thermal ALD of CuAl on Al/Cu-terminated η2-CuAl(001) (axes b < c < a) from Cu(P(CH3)3)(acac), then AlCl3, then H2, doses: 10 Pa for 2 s then 100 Pa for 10 s then 100 Pa for 10 s, with 5 s purges, acac: acetylacetonate / a mean-field microkinetic model on rev-vdW-DF2 (worse than guessing on published processes) (remark: this model missed its lab check; growth from the precursor alone may be false; the model has no sink for the precursor's carbon, so any that stays limits growth; saturation is unsure, as dense layers rebuild the surface; no growth of CuAl; that may be false, as this functional puts deposition too far uphill) / net Al loading per cycle at T = 400 °C: 0.00 atoms/nm² / net Cu loading per cycle at T = 400 °C: 0.00 atoms/nm²
thermal ALD of CuAl2 on Al/Cu-terminated θ-CuAl2(101) from Cu(P(CH3)3)(acac), then Al(CH3CH(CH2)CH3)3, doses: 10 Pa for 2 s then 100 Pa for 10 s, with 5 s purges, acac: acetylacetonate / a mean-field microkinetic model on RPBE//rev-vdW-DF2 (worse than guessing on published processes) (remark: this model missed its lab check; growth from the precursor alone may be false; the precursor already loosens a ligand as it lands; the model has no sink for the precursor's carbon, so any that stays limits growth; saturation is unsure, as dense layers rebuild the surface; no growth of CuAl2, with solid C favoured; that may be false, as this functional puts deposition too far uphill) / net Al loading per cycle at T = 200 °C: 0.00 atoms/nm² / net Cu loading per cycle at T = 200 °C: 0.00 atoms/nm² / net Al loading per cycle at T = 300 °C: 0.00 atoms/nm² / net Cu loading per cycle at T = 300 °C: 0.00 atoms/nm²
thermal ALD of RuAl on Al-terminated RuAl(100) from Ru(acac)2(CO)2, then Al(CH3CH(CH2)CH3)3, doses: 10 Pa for 2 s then 100 Pa for 10 s, with 5 s purges, acac: acetylacetonate / a mean-field microkinetic model on RPBE//rev-vdW-DF2 (worse than guessing on published processes) (remark: this model missed its lab check; the precursor already loosens a ligand as it lands; the model has no sink for the precursor's carbon, so any that stays limits growth; no growth of RuAl, with solid C favoured; that may be false, as this functional puts deposition too far uphill) / net Al loading per cycle at T = 100 °C: 0.00 atoms/nm² / net Ru loading per cycle at T = 100 °C: 0.00 atoms/nm²